Relaxed structures from a DFT study of an N vacancy near the interface of amorphous Al2O3 on amorphous Si3N4

They can include metastable forms and reference structures, such as a clean host or a free molecule. Learned potentials proposed many of the starting structures, and made any amorphous part.

A periodic cell (Al52N71O78Si54, charge +1), relaxed in r2SCAN:
255
Lattice="11 0 0 0 11 0 0 0 22.616" pbc="T T T"
Si 0.759 5.97 0.129
Si 5.848 1.153 0.21
N 6.635 2.698 0.198
N 4.509 4.84 0.269
N 10.747 1.955 0.421
N 0.126 10.208 0.439
O 0.087 7.42 0.538
Si 10.187 8.814 0.726
Al 1.995 9.887 0.743
N 2.277 3.236 0.817
Si 5.994 4.192 0.753
Al 8.829 2.377 0.952
O 8.626 0.567 1.079
Si 3.171 1.734 1.068
O 2.204 5.971 1.172
N 1.971 0.606 1.313
Si 3.2 4.557 1.309
N 6.918 9.151 1.348
Si 3.302 7.33 1.385
Si 0.303 0.653 1.517
N 8.78 6.039 1.669
N 6.087 0.603 1.796
N 2.43 8.63 2.017
Si 7.511 10.716 1.96
N 6.431 4.662 2.325
N 4.679 6.986 2.335
N 9.561 8.94 2.278
N 4.044 1.892 2.539
Si 5.845 8.368 2.47
Si 8.624 7.503 2.625
N 8.844 3.147 2.669
Si 8.154 4.721 2.667
Si 4.898 0.408 3.024
N 3.669 4.507 2.982
N 4.79 9.593 3.048
N 10.924 0.315 3.147
Si 5.116 5.47 3.174
N 7.046 7.499 3.314
Si 3.159 9.29 3.45
Si 9.711 10.108 3.589
N 8.099 10.76 3.612
Si 3.367 2.934 3.728
N 2.831 10.954 3.882
N 1.679 2.523 3.961
Si 1.322 0.851 4.067
N 0.361 4.97 4.119
N 9.337 7.183 4.109
Si 8.86 3.086 4.431
N 8.422 4.933 4.447
N 5.609 0.699 4.534
Si 10.123 5.823 4.713
Si 7.27 6.468 4.691
N 5.712 5.662 4.775
Si 7.221 0.422 4.953
Si 0.708 3.597 4.968
N 2.748 8.797 5.102
N 10.053 9.486 5.158
N 7.682 2.174 5.276
N 4.032 2.792 5.339
N 10.243 2.802 5.481
Si 2.723 10.499 5.588
N 1.171 0.252 5.69
Si 9.293 7.994 5.658
Si 4.904 1.386 5.891
N 7.592 7.474 6.019
N 10.244 6.689 6.224
N 7.202 10.307 6.328
Si 5.212 5.541 6.409
Si 10.885 10.417 6.353
N 1.501 3.736 6.503
Si 2.947 7.832 6.475
N 3.822 0.281 6.61
Si 3.174 3.449 6.689
N 4.634 7.254 6.707
Si 7.186 2.907 6.794
N 9.738 0.508 7.026
N 3.793 4.967 7.039
Si 7.15 8.675 7.095
N 6.053 1.645 7.176
Si 10.043 2.17 7.161
N 6.287 4.384 7.245
N 1.842 6.731 7.231
Si 8.366 10.694 7.526
Si 0.165 6.501 7.581
N 8.794 8.986 7.636
N 0.444 9.426 7.625
N 8.63 2.888 7.807
N 3.183 8.984 7.828
N 3.497 2.527 8.117
Si 0.878 3.921 8.134
Si 3.529 0.834 8.211
Si 2.935 5.836 8.242
Si 4.551 8.002 8.237
N 0.26 2.373 8.462
N 10.693 5.064 8.475
N 6.172 8.442 8.573
Si 10.158 8.856 8.62
Si 1.825 9.65 8.632
N 2.052 0.318 8.816
Si 6.269 1.12 8.819
N 7.616 0.04 9.033
Si 6.043 4.073 9.028
N 10.67 7.363 8.977
N 2.153 4.593 9.067
N 4.772 0.483 9.368
N 3.818 6.885 9.387
Si 8.302 3.261 9.469
N 6.714 2.558 9.566
Si 3.267 3.425 9.593
N 7.509 4.831 9.572
Si 1.185 1.53 9.676
N 4.671 4.307 10.002
Si 10.587 6.027 9.958
N 9.908 9.787 9.973
Si 6.184 8.45 10.308
N 1.603 9.146 10.266
Si 8.381 10.34 10.434
N 2.339 2.444 10.627
Al 3.062 8.115 10.704
N 9.361 3.092 10.812
Si 7.663 5.754 10.9
O 9.223 6.176 10.942
O 6.291 6.758 10.851
N 4.692 9.111 10.864
Si 4.582 10.858 10.941
N 0.271 0.833 10.97
Al 4.567 5.802 11.048
Si 0.297 10.043 10.956
O 0.732 5.922 11.066
N 7.471 9.062 11.209
Si 9.843 1.614 11.556
N 8.646 0.457 11.659
O 3.257 0.103 11.949
O 3.433 6.904 11.955
N 5.675 0.45 12.118
Al 2.642 1.762 12.311
Al 9.228 4.034 12.41
O 7.654 4.987 12.44
O 10.987 9.586 12.432
O 4.962 5.157 12.8
Al 0.94 5.811 12.768
Al 7.349 0.315 12.882
Al 7.286 8.472 12.986
O 3.978 2.771 13.08
O 9.826 2.346 13.181
O 10.553 4.738 13.269
Al 5.35 1.774 13.423
O 1.975 4.445 13.351
Al 4.702 10.261 13.38
Al 4.282 7.28 13.488
O 6.143 7.251 13.486
O 1.422 1.71 13.708
O 1.152 7.2 13.713
Al 9.927 9.725 13.718
Al 6.479 5.496 13.812
O 8.867 8.271 13.807
O 7.084 1.793 13.918
Al 0.605 3.368 13.905
Al 3.669 4.404 13.926
O 3.906 8.883 13.946
O 6.601 9.862 13.9
O 8.736 10.914 14.243
O 4.492 0.606 14.491
Al 8.796 1.72 14.823
O 3.808 6.166 14.778
O 0.262 9.864 14.904
Al 0.987 0.54 15.039
Al 0.878 8.203 15.02
O 7.854 5.974 15.085
O 5.95 4.281 15.159
Al 8.81 7.422 15.399
O 8.742 3.429 15.486
Al 7.452 10.262 15.555
O 10.493 1.262 15.707
O 0.54 3.58 15.688
O 3.378 3.671 15.654
O 10.523 7.39 15.958
O 2.326 0.142 16.103
Al 4.248 0.264 16.201
Al 7.463 4.573 16.176
Al 3.1 6.766 16.238
O 2.185 8.277 16.206
O 8.098 8.771 16.339
O 8.156 0.863 16.42
Al 4.94 3.459 16.491
O 6.022 10.674 16.483
Al 10.056 3.574 16.647
O 1.759 5.68 16.619
Al 1.966 3.924 16.682
O 4.882 1.761 16.903
Al 0.166 6.291 17.183
Al 9.893 0.8 17.345
Al 6.623 1.309 17.298
Al 2.311 9.728 17.251
O 6.835 3.187 17.358
O 9.774 5.189 17.361
O 6.808 5.676 17.576
O 4.156 6.829 17.646
O 3.958 10.113 17.593
O 9.58 2.481 17.96
O 4.561 4.161 18.085
O 9.524 10.197 18.094
Al 5.847 6.972 18.23
Al 8.192 8.949 18.221
O 1.489 3.417 18.317
O 6.363 8.608 18.327
O 0.465 0.8 18.356
O 1.306 9.273 18.583
Al 5.416 10.114 18.604
Al 6.321 4.31 18.729
O 0.784 6.436 18.82
O 8.968 7.452 18.83
O 6.725 0.391 18.854
Al 9.195 5.756 19.345
Al 3.645 6.219 19.273
Al 10.96 10.293 19.294
Al 1.476 1.893 19.401
Al 9.218 3.14 19.52
Al 4.025 3.363 19.637
O 7.915 4.458 19.61
O 3.265 1.787 19.68
O 10.345 4.452 19.765
O 5.347 6.176 19.849
Al 1.259 7.844 19.806
Al 1.106 4.765 19.896
O 2.952 4.783 19.961
O 3.047 7.715 19.98
O 4.518 10.161 20.145
O 5.706 3.423 20.188
O 7.968 9.424 20.172
Al 7.9 0.295 20.314
O 8.147 2.09 20.406
O 10.869 8.768 20.421
O 9.789 0.242 20.473
Al 9.22 8.163 20.611
O 1.404 0.521 20.695
O 1.044 3.154 20.938
Al 3.339 0.354 20.951
O 9.088 6.431 21.073
Al 7.239 3.426 21.206
O 1.126 6.173 21.187
Al 4.079 8.703 21.154
O 5.847 8.094 21.527
Al 10.943 0.525 21.71
O 6.744 0.08 21.786
Al 5.287 6.33 21.815
O 2.898 9.779 21.9
Al 7.082 9.24 22.126
O 6.803 5.282 22.193
O 8.845 3.813 22.319
O 8.906 8.695 22.314
N 4.195 1.234 22.392
O 3.783 7.38 22.437
Al 8.606 5.555 22.523
Si 0.785 3.345 22.588

A periodic cell (Al52N71O78Si54, charge -1), relaxed in r2SCAN:
255
Lattice="11 0 0 0 11 0 0 0 22.616" pbc="T T T"
Si 5.863 1.129 0.216
N 6.639 2.669 0.212
N 4.525 4.824 0.285
N 10.767 1.958 0.419
N 0.103 10.266 0.434
O 0.212 7.628 0.478
Si 10.176 8.873 0.697
N 2.324 3.194 0.78
Si 6.008 4.182 0.754
Al 1.95 9.833 0.764
Al 8.861 2.387 0.935
O 8.622 0.577 1.098
Si 3.184 1.709 1.068
N 1.992 0.571 1.338
Si 3.168 4.573 1.3
O 2.271 5.952 1.302
Si 3.265 7.259 1.431
N 6.922 9.115 1.409
Si 0.323 0.678 1.502
N 8.68 6.069 1.684
N 6.098 0.566 1.8
Si 7.534 10.702 1.978
N 2.452 8.622 2.051
N 9.515 8.99 2.252
N 6.417 4.627 2.352
N 4.687 6.981 2.395
Si 5.84 8.339 2.534
N 4.054 1.849 2.554
Si 8.613 7.515 2.618
N 8.846 3.177 2.671
Si 8.13 4.75 2.653
Si 4.92 0.389 3.031
N 3.684 4.459 2.996
N 10.928 0.328 3.143
N 4.808 9.586 3.109
Si 5.099 5.438 3.175
N 7.068 7.519 3.399
Si 3.167 9.281 3.458
Si 9.719 10.126 3.574
N 8.111 10.781 3.634
Si 3.383 2.913 3.72
N 2.823 10.937 3.903
N 1.692 2.505 3.978
N 9.469 7.214 4.038
Si 1.326 0.838 4.058
N 0.377 4.941 4.123
Si 8.861 3.113 4.423
N 5.622 0.704 4.547
N 8.426 4.97 4.452
Si 10.148 5.824 4.673
Si 7.234 6.435 4.723
N 5.698 5.631 4.798
Si 7.231 0.432 4.962
Si 0.716 3.576 4.969
N 2.744 8.795 5.127
N 10.05 9.503 5.162
N 7.685 2.196 5.285
N 4.034 2.779 5.355
N 10.239 2.802 5.489
Si 9.343 7.97 5.574
Si 2.715 10.497 5.593
N 1.166 0.261 5.702
Si 4.905 1.379 5.897
N 7.649 7.456 6.025
N 10.27 6.686 6.203
N 7.212 10.307 6.339
Si 5.199 5.527 6.421
Si 10.882 10.423 6.359
N 1.501 3.728 6.514
Si 2.949 7.832 6.487
N 3.822 0.273 6.622
Si 3.172 3.438 6.692
N 4.631 7.241 6.719
Si 7.185 2.912 6.798
N 9.738 0.511 7.048
N 3.786 4.954 7.059
Si 7.193 8.665 7.089
N 6.056 1.647 7.188
Si 10.04 2.174 7.161
N 1.846 6.732 7.249
N 6.284 4.385 7.266
Si 8.362 10.698 7.545
Si 0.163 6.503 7.574
N 0.449 9.432 7.633
N 8.781 9.009 7.697
N 8.629 2.892 7.819
N 3.191 8.977 7.852
N 3.494 2.525 8.13
Si 0.879 3.922 8.138
Si 3.531 0.831 8.216
Si 4.561 7.995 8.242
Si 2.934 5.833 8.254
N 0.257 2.377 8.474
N 10.692 5.068 8.476
N 6.185 8.43 8.566
Si 10.162 8.864 8.627
Si 1.83 9.649 8.639
N 2.056 0.317 8.83
Si 6.27 1.128 8.828
Si 6.044 4.074 9.04
N 10.672 7.366 8.973
N 7.617 0.059 9.051
N 2.148 4.594 9.081
N 4.775 0.487 9.373
N 3.827 6.879 9.399
Si 8.302 3.262 9.478
N 6.712 2.563 9.583
Si 3.266 3.426 9.6
N 7.511 4.832 9.585
Si 1.189 1.534 9.681
N 4.671 4.306 10.014
Si 10.588 6.034 9.956
N 9.924 9.793 9.986
Si 6.197 8.452 10.299
N 1.61 9.146 10.277
Si 8.392 10.343 10.434
N 2.339 2.448 10.637
Al 3.075 8.12 10.706
N 9.363 3.097 10.821
Si 7.67 5.758 10.909
O 9.224 6.195 10.939
O 6.299 6.76 10.856
N 4.706 9.114 10.857
Si 4.588 10.86 10.942
N 0.279 0.839 10.978
Si 0.307 10.049 10.966
Al 4.573 5.806 11.054
O 0.729 5.926 11.068
N 7.484 9.061 11.201
Si 9.851 1.618 11.561
N 8.652 0.464 11.658
O 3.259 0.106 11.935
O 3.443 6.91 11.959
N 5.681 0.459 12.115
Al 2.653 1.761 12.318
Al 9.23 4.027 12.428
O 7.665 4.993 12.449
O 10.989 9.599 12.439
O 4.97 5.167 12.805
Al 0.946 5.818 12.772
Al 7.357 0.326 12.878
Al 7.302 8.473 12.979
O 3.987 2.781 13.075
O 9.839 2.347 13.183
O 1.985 4.452 13.348
O 10.562 4.74 13.267
Al 5.352 1.779 13.43
Al 4.732 10.263 13.385
Al 4.293 7.283 13.495
O 6.155 7.257 13.484
O 1.435 1.704 13.71
O 1.163 7.225 13.689
Al 9.939 9.722 13.735
Al 6.486 5.503 13.83
O 8.878 8.267 13.797
O 7.089 1.798 13.914
Al 0.616 3.365 13.901
Al 3.679 4.414 13.938
O 3.919 8.89 13.928
O 6.614 9.868 13.875
O 8.744 10.92 14.236
O 4.474 0.611 14.475
Al 8.805 1.717 14.848
O 3.822 6.178 14.787
O 0.282 9.866 14.901
Al 0.9 8.204 15.022
Al 1 0.539 15.06
O 7.854 5.979 15.091
O 5.956 4.29 15.159
Al 8.82 7.425 15.405
O 8.749 3.424 15.488
Al 7.468 10.281 15.54
O 3.388 3.683 15.649
O 10.495 1.252 15.709
O 0.543 3.542 15.67
O 10.534 7.408 15.932
O 2.343 0.125 16.11
Al 4.255 0.252 16.197
Al 7.474 4.574 16.194
O 2.21 8.286 16.201
Al 3.084 6.752 16.254
O 8.1 8.793 16.299
O 8.16 0.875 16.425
O 6.026 10.699 16.407
Al 4.943 3.455 16.505
O 1.71 5.678 16.495
Al 10.07 3.573 16.654
Al 1.959 3.937 16.662
O 4.865 1.756 16.889
Al 0.152 6.312 17.184
Al 6.604 1.294 17.287
O 6.808 3.179 17.332
O 9.76 5.199 17.287
Al 2.334 9.717 17.285
Al 9.92 0.818 17.369
O 6.802 5.668 17.599
O 3.992 10.106 17.598
O 4.121 6.795 17.671
O 9.604 2.5 17.987
O 9.563 10.206 18.046
O 4.546 4.134 18.1
Al 8.217 8.961 18.177
O 0.493 0.8 18.346
O 1.481 3.429 18.279
Al 5.816 6.953 18.265
O 6.354 8.588 18.284
O 9.07 7.465 18.648
O 1.337 9.263 18.61
Al 6.295 4.274 18.742
O 0.956 6.431 18.729
Al 5.41 10.078 18.67
O 6.688 0.383 18.838
Al 9.038 5.792 19.277
Al 3.6 6.218 19.321
Al 10.984 10.283 19.294
Al 1.47 1.907 19.416
Al 9.251 3.161 19.574
O 7.891 4.4 19.565
O 3.26 1.776 19.691
Al 4.01 3.356 19.678
O 10.295 4.579 19.723
Al 1.076 4.782 19.886
O 5.321 6.161 19.863
Al 1.241 7.783 19.873
O 2.928 4.762 19.996
O 3.047 7.715 20.032
O 7.992 9.442 20.029
O 5.694 3.4 20.204
O 4.503 10.131 20.182
Al 7.907 0.284 20.301
O 8.136 2.075 20.387
O 10.829 8.749 20.378
O 9.799 0.244 20.455
Al 9.167 8.191 20.559
O 1.405 0.489 20.683
O 0.968 3.099 20.837
O 8.66 6.532 20.879
Al 3.316 0.324 20.975
O 1.018 6.245 21.098
Al 7.243 3.431 21.231
Al 4.067 8.675 21.218
O 5.865 8.091 21.527
Al 10.945 0.566 21.702
O 6.769 0.032 21.791
Al 5.317 6.305 21.86
O 2.871 9.758 21.925
O 6.826 5.228 22.209
Al 7.06 9.207 22.207
O 8.841 3.769 22.256
O 8.882 8.751 22.272
N 4.213 1.187 22.398
Al 8.801 5.585 22.463
Si 0.136 6.009 22.489
O 3.837 7.377 22.499
Si 0.801 3.41 22.574

A periodic cell (Al52N71O78Si54, charge +1), relaxed in HSE06:
255
Lattice="11 0 0 0 11 0 0 0 22.616" pbc="T T T"
Si 0.764 5.962 0.13
Si 5.851 1.161 0.218
N 6.633 2.707 0.2
N 4.515 4.853 0.276
N 10.749 1.958 0.426
N 0.128 10.205 0.449
O 0.085 7.406 0.542
Si 10.194 8.804 0.737
Al 1.999 9.895 0.75
N 2.284 3.241 0.821
Si 6.001 4.206 0.755
Al 8.828 2.384 0.962
O 8.633 0.574 1.093
Si 3.171 1.737 1.074
O 2.208 5.971 1.172
N 1.965 0.614 1.318
Si 3.209 4.561 1.316
Si 3.299 7.331 1.383
N 6.931 9.159 1.353
Si 0.295 0.653 1.522
N 8.777 6.046 1.682
N 6.093 0.61 1.8
N 2.43 8.631 2.016
Si 7.516 10.723 1.966
N 6.437 4.672 2.326
N 4.676 6.995 2.332
N 9.576 8.922 2.296
N 4.043 1.891 2.542
Si 5.836 8.381 2.461
Si 8.602 7.512 2.628
N 8.842 3.153 2.675
Si 8.156 4.726 2.677
Si 4.899 0.412 3.024
N 3.682 4.509 2.985
N 4.782 9.607 3.028
N 10.924 0.312 3.151
Si 5.129 5.483 3.175
N 7.024 7.514 3.309
Si 3.159 9.295 3.446
Si 9.711 10.104 3.595
N 8.102 10.759 3.617
Si 3.368 2.936 3.728
N 2.833 10.957 3.882
N 1.678 2.528 3.962
Si 1.324 0.853 4.064
N 0.338 4.977 4.134
N 9.247 7.166 4.147
Si 8.863 3.088 4.436
N 5.611 0.695 4.535
N 8.424 4.915 4.459
Si 10.093 5.818 4.73
Si 7.299 6.493 4.684
N 5.731 5.678 4.773
Si 7.223 0.426 4.958
Si 0.705 3.603 4.968
N 2.766 8.801 5.1
N 10.05 9.477 5.159
N 7.689 2.167 5.281
N 4.033 2.789 5.337
N 10.245 2.802 5.485
Si 2.726 10.498 5.585
N 1.172 0.243 5.682
Si 9.268 8.008 5.698
Si 4.902 1.385 5.888
N 7.572 7.482 6.038
N 10.238 6.7 6.226
N 7.21 10.31 6.332
Si 10.887 10.41 6.347
Si 5.226 5.543 6.401
N 1.507 3.741 6.497
Si 2.957 7.835 6.474
N 3.82 0.283 6.608
Si 3.178 3.45 6.686
N 4.634 7.249 6.717
Si 7.187 2.899 6.798
N 9.751 0.506 7.027
N 3.804 4.965 7.029
Si 7.141 8.687 7.105
N 6.053 1.636 7.17
Si 10.048 2.17 7.159
N 6.289 4.376 7.241
N 1.85 6.733 7.221
Si 8.378 10.694 7.522
Si 0.175 6.507 7.576
N 8.806 8.98 7.617
N 0.451 9.419 7.617
N 8.631 2.877 7.808
N 3.188 8.986 7.825
N 3.499 2.526 8.112
Si 0.887 3.925 8.123
Si 3.531 0.833 8.209
Si 2.947 5.837 8.227
Si 4.552 8.004 8.241
N 0.265 2.38 8.456
N 10.702 5.069 8.463
N 6.17 8.451 8.577
Si 10.167 8.854 8.613
Si 1.828 9.651 8.626
N 2.051 0.319 8.81
Si 6.269 1.109 8.808
N 7.618 0.03 9.027
Si 6.039 4.063 9.015
N 10.679 7.361 8.976
N 2.16 4.598 9.055
N 4.773 0.478 9.364
N 3.821 6.886 9.384
Si 8.294 3.251 9.465
N 6.709 2.549 9.551
Si 3.267 3.426 9.583
N 7.501 4.815 9.572
Si 1.188 1.535 9.669
Si 10.589 6.02 9.95
N 4.672 4.308 9.992
N 9.907 9.787 9.961
Si 6.182 8.446 10.31
N 1.603 9.149 10.259
Si 8.38 10.331 10.429
N 2.341 2.447 10.62
Al 3.062 8.116 10.698
N 9.352 3.078 10.806
O 6.298 6.754 10.842
Si 7.662 5.74 10.895
O 9.221 6.16 10.924
N 4.691 9.108 10.86
Si 0.295 10.047 10.945
Si 4.58 10.854 10.937
N 0.27 0.835 10.96
Al 4.567 5.806 11.032
O 0.723 5.905 11.065
N 7.469 9.059 11.208
Si 9.839 1.606 11.553
N 8.649 0.442 11.658
O 3.259 0.111 11.934
O 3.433 6.898 11.941
N 5.676 0.432 12.118
Al 2.646 1.764 12.305
Al 9.232 4.023 12.399
O 7.659 4.983 12.435
O 10.981 9.587 12.417
O 4.958 5.169 12.803
Al 0.939 5.798 12.764
Al 7.352 0.304 12.881
Al 7.293 8.468 12.983
O 3.984 2.763 13.09
O 9.815 2.334 13.171
O 10.561 4.714 13.26
Al 5.344 1.749 13.426
O 1.981 4.439 13.353
Al 4.721 10.237 13.376
O 6.156 7.242 13.477
Al 4.294 7.254 13.472
O 1.421 1.708 13.704
O 1.133 7.185 13.714
Al 9.929 9.724 13.707
Al 6.485 5.493 13.811
O 8.869 8.271 13.81
O 7.077 1.775 13.919
Al 0.616 3.363 13.909
Al 3.673 4.402 13.932
O 3.922 8.858 13.921
O 6.609 9.853 13.902
O 8.738 10.908 14.244
O 4.49 0.577 14.486
Al 8.793 1.714 14.819
O 3.809 6.163 14.78
O 0.269 9.859 14.886
Al 0.987 0.535 15.035
Al 0.874 8.195 15.016
O 7.853 5.975 15.09
O 5.954 4.284 15.158
Al 8.81 7.425 15.402
O 8.74 3.425 15.481
Al 7.458 10.26 15.555
O 10.494 1.256 15.706
O 0.545 3.574 15.691
O 3.38 3.678 15.664
O 10.521 7.391 15.962
O 2.325 0.137 16.1
Al 4.252 0.258 16.197
Al 7.463 4.574 16.177
Al 3.098 6.762 16.237
O 2.185 8.274 16.199
O 8.101 8.771 16.345
O 8.157 0.86 16.416
Al 4.946 3.459 16.49
O 6.027 10.669 16.484
Al 10.053 3.573 16.638
O 1.755 5.681 16.623
Al 1.966 3.927 16.689
O 4.892 1.758 16.883
Al 0.161 6.286 17.182
Al 2.311 9.726 17.243
Al 9.89 0.805 17.346
Al 6.624 1.301 17.292
O 6.836 3.183 17.354
O 9.773 5.186 17.351
O 6.796 5.672 17.583
O 3.959 10.112 17.587
O 4.146 6.825 17.654
O 9.576 2.485 17.951
O 4.568 4.15 18.087
O 9.512 10.208 18.105
Al 5.837 6.967 18.241
Al 8.186 8.95 18.228
O 1.492 3.417 18.322
O 6.36 8.603 18.332
O 0.455 0.81 18.369
O 1.294 9.284 18.569
Al 5.415 10.113 18.603
Al 6.324 4.299 18.724
O 0.774 6.441 18.82
O 8.961 7.455 18.845
O 6.725 0.386 18.851
Al 3.632 6.237 19.286
Al 10.95 10.303 19.295
Al 1.475 1.9 19.413
Al 9.194 5.762 19.363
Al 9.21 3.148 19.506
Al 4.024 3.375 19.64
O 7.914 4.464 19.61
O 3.263 1.8 19.697
O 10.34 4.453 19.759
Al 1.249 7.859 19.786
Al 1.101 4.766 19.899
O 5.328 6.201 19.865
O 2.948 4.791 19.952
O 3.029 7.731 19.984
O 4.51 10.166 20.141
O 5.707 3.437 20.192
O 7.963 9.426 20.189
Al 7.901 0.299 20.316
O 8.147 2.097 20.397
O 10.867 8.777 20.414
O 9.787 0.244 20.485
Al 9.221 8.168 20.62
O 1.406 0.527 20.7
O 1.04 3.162 20.945
Al 3.342 0.363 20.96
O 9.086 6.434 21.083
Al 7.242 3.43 21.209
O 1.118 6.162 21.189
Al 4.075 8.712 21.158
O 5.839 8.11 21.546
Al 10.948 0.524 21.716
O 6.748 0.092 21.792
Al 5.283 6.343 21.824
O 2.907 9.793 21.91
Al 7.087 9.251 22.129
O 6.802 5.293 22.201
O 8.84 3.819 22.329
O 8.914 8.694 22.324
N 4.197 1.237 22.402
O 3.776 7.384 22.435
Al 8.602 5.56 22.536
Si 0.79 3.346 22.595
